Computed values

polar orthorhombic (Pca21) Hf0.5Zr0.5O2 with Ca on 3.12% of the cation sites and compensating vacancies on 1.56% of the O sites, (111) film at +1% biaxial strain, one quasi-random Zr16Hf15CaO63 cell, single domain, axis 1 the long one and 3 along the polarization as counted from fluorite by r2SCAN+rVV10 (remark: not checked against measurements) => elastic tensor component C$_{11}$ 345 GPa, elastic tensor component C$_{22}$ 381 GPa, elastic tensor component C$_{33}$ 380 GPa, elastic tensor component C$_{23}$ 123 GPa, elastic tensor component C$_{13}$ 105 GPa, elastic tensor component C$_{12}$ 134 GPa
Sr-doped polar orthorhombic HfO$_{2}$ (Pca2₁) with Sr on 6.25% of cation sites and charge-compensating vacancies on 3.12% of O sites, (001) film, -2% biaxial strain, Hf$_{30}$Sr$_{2}$O$_{62}$ SQS cell, single domain, axis 1 = long axis, axis 3 ∥ P (fluorite reference) by r2SCAN+rVV10 (remark: not checked against measurements) => elastic tensor component C$_{11}$ 420 GPa, elastic tensor component C$_{22}$ 351 GPa, elastic tensor component C$_{33}$ 389 GPa, elastic tensor component C$_{23}$ 134 GPa, elastic tensor component C$_{13}$ 137 GPa, elastic tensor component C$_{12}$ 178 GPa